1. SrAs2O6 (P-31m, no. 162): r²SCAN total magnetic moment per atom 0.00 μ_B/atom
2. CsAuTe (Pmma): r²SCAN total magnetic moment per atom 0.00 μ_B/atom
3. Sc12K2Ge3S12 (C2/m, no. 12): r²SCAN total magnetic moment per atom 0.00 μ_B/atom
4. Ga6IrLi2As7 (C2, no. 5): r²SCAN+rVV10 total magnetic moment per atom 0.00 μ_B/atom